CuFe3(PO4)4 (space group #6) was studied in r2SCAN+U, where its volume equals 11.2 Å³/atom.
Within r2SCAN+rVV10, C11H18BNO5 (space group P21) is found to have a volume of 8.4 Å³/atom.
Within r²SCAN, Hf2Pd9Ga (space group #123) is found to have a volume of 15.4 Å³/atom.
Within r²SCAN, K2HfTe3O12 (space group #166) is found to have a volume of 15.0 Å³/atom.